Simulation summary

MoO2Cl2 on am-Ta2O5 with a surface OH concentration of 4.7×10¹⁴ cm⁻², undissociated, 0.79 molecules/nm² / r2SCAN+rVV10 (remark: distant slab atoms move, so it may depend on the cell's size; one small patch, and a learned potential made the glass; the surface is metastable, as it has a lower form) / shortest bond from adsorbate Mo to surface O: 2.05 Å / shortest bond from adsorbate O to surface Ta: 2.19 Å / shortest hydrogen bond (O-H···Cl, from the surface's H to the acceptor): 2.22 Å / largest change in Mo-Cl bond length on adsorption: 0.171 Å / largest change in Mo-O bond length on adsorption: 0.094 Å